•N≡Ga3 dangling bond with an added F, near the interface of Si3N4 on polar-face GaN, 1.0 Å into the GaN from its (000-1) nitrogen-face interface with Si3N4 (interface 2)
functional: hybrid DFT (HSE06)
remark: one site in one model; the site was built around H, so may be tight; a lower structure may be missing; the passivant doesn't stay bonded at the defect; the defect moves or rebonds away from this site; its depth differs with its charge; not checked against measurements
energy required to remove the F atom to a free neutral atom at fixed defect charge -1: 2.99 eV
F removal energy referenced to the free atom at E_F = (E_c + E_v)/2 of GaN (positive if bound): 3.01 eV
energy gain on capture of a neutral F atom from vacuum (Fermi level at the GaN conduction-band minimum, positive if exothermic): 4.62 eV

substitutional C on the Si site with added F near the SiO2/4H-SiC{0001} interface, at a depth of 3.2 Å in 4H-SiC, measured from interface 1 between its Si face (0001) and SiO2
functional: DFT (r2SCAN)
remark: one site in one model; includes a wider rearrangement of the stack; not checked against measurements
energy gained on binding a free F atom with the Fermi level at the top of the 4H-SiC valence band: 2.62 eV